DFT results

- orthorhombic InAl2P2As in Imm2: r²SCAN mean atomic volume 22.9 Å³ per atom
- cubic CsKMoBr6 in F-43m: PBEsol mean atomic volume 31.6 Å³ per atom
- Sc2AgGa2 in P4/mbm: HISS mean atomic volume 19.0 Å³ per atom
- trigonal Ag2PtF6 in P-3m1: SCAN mean atomic volume 12.6 Å³ per atom